formula  space group  system  functional  remark  result
LaZnC  C2/m  Mg substituting for Zn, 1 in 8  r2SCAN meta-GGA  -  density of states N(E) averaged over approximately EF ± 0.4 eV 0.650 states/eV per atom
Ta5Rh  P4/mmm, #123  (110) facet, 9.2 Å thick film  MS-B86bl  -  E_vac − EF 4.49 eV
Ba2PdCuP2  P-6m2, #187  (11-20) facet, 4.2 Å thick film  DFT (PBEsol)  -  E_vac − EF 2.89 eV
filled β-Mn-type Mo3Pt2N  -  (001) facet, 5.1 Å thick film  r²SCAN+SOC  doubtful: it includes the strain energy of another functional's geometry  surface energy γ 2.84 J m-2
CsRbNiBi2  Cmcm, #63  -  PET-OMat-S+D3(BJ) (machine-learned potential)  -  aggregate shear-wave velocity VS 1.175 km s⁻¹; Debye temperature ΘD from the average sound velocity 118.2 K
Ba2SeH2  P-3m1, #164  (10-11) facet, 10.4 Å thick film  HISS  -  ionisation energy 3.68 eV
hexagonal K3Bi  P63/mmc, #194  (0001) facet, 5.4 Å thick film  MS1  -  ionisation energy 2.28 eV
NbWPd2Si2  P21/m, #11  (010) facet, 3.7 Å thick film  r²SCAN+SOC  -  E_vac − EF 4.66 eV
FePdP  P4/nmm, #129  (100) facet, 7.2 Å thick film  r²SCAN+rVV10  -  density of states N(E) averaged over approximately EF ± 0.2 eV 0.586 states/eV per atom; largest single-site spin moment (m_max) 2.635 μB
CuZrP2  P4/nmm  Au substituting for Cu, 1 in 8  SevenNet-l3i5 (machine-learned potential)  -  substitutional energy 0.87 eV
HfZr4Ag  P4/mmm  (110) surface, 8.8 Å film  DFT (PBEsol)  -  surface energy γ 1.70 J m-2
CaFAt  -  calcium-site lutetium in a sheet, 1/8 substitution  HSE06 hybrid DFT  -  calculated largest eigenvalue gap in the neighborhood of the Fermi level 3.257 eV; calculated energy gap between occupied and unoccupied states 0.366 eV; net μ_spin per cell 1 μB; largest single-site spin moment (m_max) 0.271 μB
TaNiTe2  Pmna, #53  two-dimensional crystal, 1 ML  vdW-DF-C09  doubtful: it includes the strain energy of another functional's geometry  enthalpy of formation -0.22 eV/atom
Ga7AsSb6  Imm2  neutral Sb-on-Ga antisite (site 2 of 4), 28-atom cell, from the pure elements  SCAN+rVV10  doubtful: it includes the strain energy of another functional's geometry  E_form 1.77 eV
SrMgPt2Sn  I-4m2  neutral Pt vacancy, 25-atom cell  HSE06 hybrid DFT  -  density of states N(E) averaged over approximately EF ± 0.4 eV 0.408 states/eV per atom
V5W4  P-3m1, #164  tungsten-site niobium (next to 8 V), 1/16 substitution  HSE06 hybrid DFT  -  substitutional energy 0.27 eV